First-principles data

With HSE06 on r2SCAN geometries, we obtain for a Ga atom (bonded to 4 O at 1.83 to 1.87 Å) (the higher in coupling of 2 such) in a-In–Ga–Zn–O with cation ratio In:Ga:Zn = 1:3:6 (defect-free, melt-quenched sample 7) (remark: such values missed their lab check; a learned potential made the glass) a gallium-71 quadrupolar coupling C_Q of 11.1 MHz.
With rev-vdW-DF2//r2SCAN+rVV10, we obtain for the reaction Pt(MeCp)Me3 → C9H15Pt* + H* (dissociative adsorption) on bare Pt(111) (1.07 nm² cell) (remark: r2SCAN+rVV10 missed its lab check on barriers; a more strongly bound state lies off this path; its electronic state is in doubt) a forward reaction barrier from the adsorbed state of 0.79 eV and an overall kinetic barrier (largest cumulative energy climb between any state and a later one) of 0.79 eV.
With HSE06 on r2SCAN+rVV10 geometries, we obtain for polar orthorhombic (Pca21) Hf0.5Zr0.5O2 with Sc on 12.5% of the cation sites and Mo on 6.25% of the cation sites (stress-free, one quasi-random Hf13Zr13Sc4Mo2O64 cell) (remark: not checked against measurements) a theoretical VBM–CBM gap (counting any defect levels) of 3.03 eV.
With r2SCAN, we obtain for vacancy-assisted Zr migration in niobium trialuminide [I4/mmm, tetragonal] (on the Al sublattice, in a pair with one Al vacancy) (remark: this method missed its lab check) a Q at fixed vacancy concentration of 1.30 eV.